compound  symmetry  theory  magnetic moment per atom [Bohr magnetons per atom]
MoNi6Rh2  P-31m, no. 162  DFT (PBE)  0.10
W2FeCoP2  Pmc21, no. 26  DFT (PBE)  0.00
LuPaO4  P4/mmm, no. 123  r2SCAN meta-GGA  0.00
Ba2Pb  Pnma  r2SCAN+rVV10  0.00